Calculated properties

PBEsol predicts that ordered Sn0.25Ge0.75Se0.125S0.375Te0.5 [Pm] has an atomic volume of 24.1 A^3/atom.
r2SCAN predicts that a (100)-oriented surface of ordered Ba0.5Sr0.5WO4 [I-4m2] (7.8-Å-thick slab) has an ionization energy of 7.52 eV.
BEEF-vdW gives the (010) surface of Mo2P3As [Cm] (4.7 Å film) an E_vac − EF of 4.57 eV.
r2SCAN gives Fr6Rb2Cu5Ag3 [Fmmm] an average distance from Cu to its 8 nearest neighbors of 3.777 angstrom.